Computed values

When chalcopyrite zinc silicon diarsenide is calculated with DD-r2SCANH with spin-orbit coupling, the excess of the least direct gap over the band gap by DD-r2SCANH is 0.00 eV. When Si3TeS2 [P3m1] is calculated with rev-vdW-DF2, the formation energy is 0.06 eV per atom.